According to HSE06+SOC, n-type conduction in K2Cd2O3 [P21/c] has a S at carrier concentration 1e+18 cm⁻³ and T = 900 K of -479 μV K⁻¹, a S at carrier concentration 1e+19 cm⁻³ and T = 900 K of -285 μV K⁻¹ and a S at carrier concentration 1e+20 cm⁻³ and T = 900 K of -117 μV K⁻¹.

At the DFT (r2SCAN) level, In(NO3)3 [Cc] shows an ε(0) of 5.0.